Simulation summary

r²SCAN gives Sr2CuZnO4 (space group P4/mmm) (+1% biaxial strain in the (001) plane) (remark: without LO-TO splitting) a top zone-centre optical mode of 764 1/cm.